(001)-oriented Ca3InN3 surface [Cmcm, No. 63], slab thickness = 12.5 Å by TM => computed band-gap energy 0.31 eV
(11-20)-oriented LiNbO3-type LiReO3 surface, slab thickness = 10.1 Å by HSE12 => computed band-gap energy 0.00 eV
AgAuCu2In8 [I4/mmm, No. 139] by optB86b-vdW => computed band-gap energy 0.00 eV
Mg4AgGa5 [P4/mmm], (101) surface, 11.9 Å film by BEEF-vdW => computed band-gap energy 0.00 eV
(010)-oriented MgHg2SeTe2 surface [Cm, No. 8], slab thickness = 6.8 Å by HSE06 => computed band-gap energy 2.01 eV
(001)-oriented Ti2Te surface [I4/mmm, No. 139], slab thickness = 13.1 Å by HSE06 => computed band-gap energy 0.00 eV
Au8In [C2/m], (100) surface, 17.2 Å film by LDA => computed band-gap energy 0.00 eV
KAgReBrCl5 [P1] by r2SCAN (remark: doubtful) => computed band-gap energy 1.50 eV